LDA gives PtP (R-3m) (remark: doubtful: it includes the strain energy of another functional's geometry) a ΔE_f of -0.28 eV atom⁻¹. HSE06+D3 predicts that rhombohedral indium monoselenide ((10-10) biaxial strain, ε = -2.4%) has a volume of 29.0 Å³/atom.